With r²SCAN, we obtain for AgTaF6 (Fm-3m) a formation energy from the elements of -2.95 eV/atom.